Computed values

[r2SCAN molecular dynamics] Sb2Te3, Te knock-on, tetradymite structure, bonded to 3 Sb, 140-atom cell at 0 K, at r2SCAN+rVV10's lattice, kicked about 3° off [11-20], 42° from pointing at a bonded neighbour, on a line that passes 0.2 Å from the Te atom 4.3 Å ahead (remark: not checked against measurements; the damage lies in a narrow window, as a stronger kick left none): TDE for any surviving defect = 7.93 eV, TDE for Frenkel pair production (PKA or any other atom) = 12.5 eV